Crystal  Symmetry  System  Functional  Remark  Result
orthorhombic BaSiO₃(001) covered by tetragonal ZnF₂(101)  -  -  r²SCAN+rVV10  -  work of separation 1.06 J/m²; shortest distance across 1.99 Å; interface dipole 2.68 eV
interface of ZnCdSe (Zn fraction 0.4375) with Zn₀.₁₂₅Mg₀.₈₇₅Se₀.₇₅Te₀.₂₅, (001) orientation, at the in-plane lattice constant of InP  -  -  HSE06 + spin-orbit coupling  -  electron barrier from the first layer into the second 0.899 eV; hole barrier from the first layer into the second 0.131 eV; calculated first layer's gap 1.68 eV; calculated second layer's gap 2.71 eV
HfO₂–AuCr interface  -  -  r²SCAN with HSE06 band edges  a learned potential made the glass; doubtful  hole barrier 3.65 eV
monoclinic InTaO₄(010) covered by hexagonal PdTe(0001)  -  -  r²SCAN+rVV10  -  shortest distance across 2.82 Å
In0.5Ga0.5As/Al0.25Ga0.75As0.4375Sb0.5625 on InP(001)  -  -  HSE06 + spin-orbit coupling  -  electron barrier from the first layer into the second 0.720 eV; hole barrier from the first layer into the second -0.332 eV; calculated first layer's gap 0.652 eV; calculated second layer's gap 1.04 eV
Sc3P  Pnma  (010) surface  DFT-r2SCAN  -  surface energy 1.57 J/m2
Ta₇C₃  C2/m, #12  -  DFT-r2SCAN  -  density 15.10 g/cm³; energy above competing phases 40 meV/atom; cohesive energy 8.44 eV/atom; states at Fermi level 0.26 per eV per atom
rhombohedral CdCl₂(0001) covered by rhombohedral Bi₃Se₄(0001)  -  -  r²SCAN+rVV10  this method failed a lab check: work of separation  work of separation 0.174 J/m²